First-principles data

formula; symmetry; case; theory; computed VBM–CBM gap [eV]
monoclinic Pt4Sr3BaTe4; C2/m, #12; -1% uniaxial strain along [010]; r2SCAN+D3(BJ)-ATM; 0.00